DFT results

Crystal & Symmetry & Case & Method & Result \\
\hline
HfZrCSi & P4/mmm & (110) surface, 5.0 Å film & DFT (r2SCAN) & mean distance to the nearest neighbour 2.348 Å; distance between the film's outermost nuclei 3.575 Å; shortest distance between two atoms 2.125 Å \\
LaRuGe(100) surface & P4/nmm & t_film = 8.6 Å & DFT (r2SCAN) & mean distance to the nearest neighbour 2.599 Å; distance between the film's outermost nuclei 7.031 Å; shortest distance between two atoms 2.471 Å \\
TiNiAl2(11-20) surface & P3m1 & t_film = 8.4 Å & DFT (r2SCAN) & mean distance to the nearest neighbour 2.441 Å; distance between the film's outermost nuclei 7.088 Å; shortest distance between two atoms 2.329 Å \\
MgHgSe2(100) surface & Pna21 & t_film = 11.1 Å & hybrid DFT (HSE06) & mean distance to the nearest neighbour 2.548 Å; distance between the film's outermost nuclei 9.216 Å; shortest distance between two atoms 2.472 Å \\
ScInZnSe3(001) surface & P21/m & t_film = 9.7 Å & DFT (r2SCAN) & mean distance to the nearest neighbour 2.618 Å; distance between the film's outermost nuclei 7.719 Å; shortest distance between two atoms 2.414 Å \\
NiCuTe(001) surface & P4/nmm & t_film = 11.5 Å & DFT (r2SCAN) & mean distance to the nearest neighbour 2.528 Å; distance between the film's outermost nuclei 9.175 Å; shortest distance between two atoms 2.468 Å \\
Hf5Zn3(110) surface & P4/mmm & t_film = 11.3 Å & DFT (r2SCAN) & mean distance to the nearest neighbour 2.836 Å; distance between the film's outermost nuclei 9.439 Å; shortest distance between two atoms 2.774 Å \\
MgNi2In(10-10) surface & P63/mmc & t_film = 3.7 Å & DFT (r2SCAN) & mean distance to the nearest neighbour 2.428 Å; distance between the film's outermost nuclei 2.757 Å; shortest distance between two atoms 2.321 Å \\
Ba2Au2Sn(010) surface & Immm & t_film = 6.4 Å & DFT (r2SCAN) & mean distance to the nearest neighbour 2.997 Å; distance between the film's outermost nuclei 6.061 Å; shortest distance between two atoms 2.725 Å \\
CaCu2S2(11-20) surface & P-3m1 & t_film = 15.4 Å & hybrid DFT (HSE06) & mean distance to the nearest neighbour 2.437 Å; distance between the film's outermost nuclei 13.87 Å; shortest distance between two atoms 2.258 Å \\
SrRh2O6(11-20) surface & P-31m & t_film = 5.2 Å & DFT (r2SCAN) & mean distance to the nearest neighbour 1.886 Å; distance between the film's outermost nuclei 4.188 Å; shortest distance between two atoms 1.770 Å \\
Au3Sn2Sb & - & slab cut parallel to the (110) plane, approximately 13 Å thick, indexed in the ordered unit cell, with Ge on the outermost Sn sites & DFT-PBEsol & mean distance to the nearest neighbour 2.626 Å; height between the outermost atoms 10.70 Å; distance from a replaced site to the nearest atom of the rest of the film 2.457 Å \\
PrCo2B2(101) surface & I4/mmm & t_film = 6.6 Å & DFT-PBEsol & mean distance to the nearest neighbour 2.097 Å; distance between the film's outermost nuclei 4.980 Å; shortest distance between two atoms 1.896 Å \\
TiTaNbRu3(110) surface & P4mm & t_film = 6.5 Å & DFT (r2SCAN) & mean distance to the nearest neighbour 2.645 Å; distance between the film's outermost nuclei 4.615 Å; shortest distance between two atoms 2.571 Å \\
In2Te(100) surface & C2/m & t_film = 12.9 Å & DFT-PBEsol & mean distance to the nearest neighbour 2.988 Å; distance between the film's outermost nuclei 11.23 Å; shortest distance between two atoms 2.925 Å \\
ZrBi(001) surface & P4/nmm & t_film = 18.8 Å & DFT (r2SCAN) & mean distance to the nearest neighbour 3.023 Å; distance between the film's outermost nuclei 17.04 Å; shortest distance between two atoms 3.010 Å \\